First-principles data

With r2SCAN+rVV10 with PBEsol's Born charges and ε∞, we obtain for NdGaO3 [Pnma] a static k value (at 0 K) of 20.3.
Calculations on dicalcium stannate (Ca2SnO4) [Pbca] with DFT-PBEsol yield a static k value (at 0 K) of 13.3.